- Pd₃CuZn₂ in P4/mmm: r²SCAN electric field gradient Vzz at Cu 0.33 ×10²¹ V/m², η of the EFG at Cu 0.00, abs(CQ) for Cu 1.76 MHz, max. NQR freq. (Cu) 0.882 MHz, electric field gradient Vzz at Zn -0.87 ×10²¹ V/m², η of the EFG at Zn 0.00
- Sc₂AsSe in R-3m: r²SCAN unscreened intraband plasma energy 4.55 eV, minimum unscreened plasma energy over polarizations 4.11 eV, lowest plasmon frequency 1.41 eV, width of the transparency window above the plasmon 0.00 eV, solar absorptance at zero transmittance 59 %, fraction of daylight transmitted by a 10-nm-thick film 53 %